DFT results

crystal	symmetry	case	functional	surface energy σ [J m⁻²]
L10 ZnNi(201) surface	P4/mmm	non-spin-polarized	GGA-PBE	1.65